First-principles data

TaPdZn₂(110) surface (space group P4/mmm, tetragonal), 8.1 Å thick film by optB86b-vdW -> D(E) averaged from about 0.2 eV below to about 0.2 eV above EF 0.644 states/eV per atom
Ag₃Cu₂(101) surface (space group P4/nmm, tetragonal), 8.4 Å thick film by DFT-HSE06 -> D(E) averaged from about 0.2 eV below to about 0.2 eV above EF 0.254 states/eV per atom
Sr₂Ir₂Sn (space group C2/c, monoclinic) by r2SCAN+SOC -> D(E) averaged from about 0.2 eV below to about 0.2 eV above EF 0.216 states/eV per atom
ScZrTiAl(100) surface (space group P4/nmm, tetragonal), 10.4 Å thick film by WC -> D(E) averaged from about 0.2 eV below to about 0.2 eV above EF 1.322 states/eV per atom